DFT results

Calculations on monoclinic Mg2Pd5Ag2Au3 in C2/m, monoclinic with vdW-DF-C09 (remark: doubtful: it includes the strain energy of another functional's geometry) yield an energy relative to the composition-weighted average of Mg2Pd5Au5 and Mg2Pd5Ag5 in their C2/m forms of -13.38 meV atom⁻¹.